LDA run on C6H6In2F2O4 in P-1 finished: mean electron effective mass = 1.00 m_e
SCAN run on tetragonal Sr3Sc2O5Te in P4/mmm, no. 123 finished: mean electron effective mass = 0.47 m_e